Simulation summary

* FeTeSe (space group P2/m), neutral He interstitial, 24-atom cell: DFT-LDA computed ε(lowest unoccupied) − ε(highest occupied) 0.000 eV
* Ta₂Nb₅N₇ (space group P-6m2): HSE06 hybrid DFT computed ε(lowest unoccupied) − ε(highest occupied) 0.000 eV
* Sr3Bi2 (space group R-3), Te substituting for Bi, 8.33% Te: r2SCAN+D3(BJ)-ATM computed ε(lowest unoccupied) − ε(highest occupied) 0.024 eV
* In4Ga2PAs5 (space group C2), neutral P-on-In antisite (next to 3 As and 1 P), 36-atom cell: DFT-LDA computed ε(lowest unoccupied) − ε(highest occupied) 0.000 eV
* Na₂Li₂RuO₄ (space group C2/m), substitutional Pb on the Li site, 1 of 6 replaced: HISS (remark: not the ground state) computed ε(lowest unoccupied) − ε(highest occupied) 0.633 eV, total magnetic moment per cell 5 μ_B, largest on-site spin moment 1.370 μ_B
* Sn3PtS4Se4 (space group P3m1), Al substituting for Sn (site 1 of 3), 1 in 9: HSE06 hybrid DFT computed ε(lowest unoccupied) − ε(highest occupied) 0.000 eV
* Ga₅Al₃Se₅S₃ (space group P3m1), substitutional I on the S site (site 2 of 3), 16.7% I-doped: PBEsol+D3(BJ) computed ε(lowest unoccupied) − ε(highest occupied) 0.000 eV
* WMoS₂Te₂ (space group R3m), substitutional Bi on the Mo site, 1 of 4 replaced: DFT-LDA computed ε(lowest unoccupied) − ε(highest occupied) 0.000 eV
* CuBC₄N₄ (space group P-43m), substitutional Hg on the Cu site, 1 of 4 replaced: HSE06 hybrid DFT computed ε(lowest unoccupied) − ε(highest occupied) 1.613 eV, total magnetic moment per cell 1 μ_B, largest on-site spin moment 0.499 μ_B
* In₃NP₂ (space group I-4m2), substitutional O on the P site, 1 of 10 replaced: r2SCAN+rVV10 computed ε(lowest unoccupied) − ε(highest occupied) 0.000 eV
* Cd₅ZnSe₃Te₃ (space group P3m1), neutral Te monovacancy (site 1 of 3), 36-atom simulation cell: DFT-LDA computed ε(lowest unoccupied) − ε(highest occupied) 0.174 eV
* M-type LuTaO₄ (space group C2/c), substitutional Co on the Ta site, 1 of 4 replaced: r2SCAN meta-GGA computed ε(lowest unoccupied) − ε(highest occupied) 0.570 eV
* Ga₇AlTe₄Se₄ (space group P3m1), neutral Ga monovacancy (site 6 of 7), 48-atom simulation cell: DFT-LDA (remark: doubtful: a label or description may not fit the structure that was computed) computed ε(lowest unoccupied) − ε(highest occupied) 0.000 eV
* Rb₄CuSi₂O₇ (space group P-1): optPBE-vdW computed ε(lowest unoccupied) − ε(highest occupied) 0.775 eV
* rock-salt SnTe (space group Fm-3m), substitutional W on the Sn site, 1 of 16 replaced: r2SCAN meta-GGA computed ε(lowest unoccupied) − ε(highest occupied) 0.000 eV
* In₃AlAs₃Sb (space group Pm), neutral In-on-Sb antisite, 32-atom simulation cell: DFT-LDA computed ε(lowest unoccupied) − ε(highest occupied) 0.026 eV